DFT results

With PET-MAD-S 1.6+D3(BJ) (machine-learned potential), we obtain for cesium sodium tantalum selenide (CsNa2TaSe4) in I-42m a bulk modulus of 22 GPa.

With HSE, we obtain for Ba3IrO6 in C2/m (+2.4% biaxial strain in the (010) plane, other dimensions held) a mean in-plane stress, positive in tension of 4.490 GPa.

Calculations on La6IrO12 in R-3 with r²SCAN yield a lattice constant a of 10.30 Å, a lattice constant c of 9.924 Å, a density of 6.650 g/cm³, a mean distance to the nearest neighbour of 2.197 Å, a shortest distance from La to its first shell of neighbours of 2.330 Å and a longest distance from La to its first shell of neighbours of 2.746 Å.

Calculations on InGa4As3Sb2 in R3m with PET-OMat-S (machine-learned potential) yield an elastic constant C44 of 26.08 GPa, a Poisson's ratio (Hill average) of 0.255, a Vickers hardness (empirical estimate) of 4.419 GPa, a longitudinal speed of sound in a polycrystal of 4.130 km/s, a transverse speed of sound in a polycrystal of 2.370 km/s and an elastic Debye temperature of 259.7 K.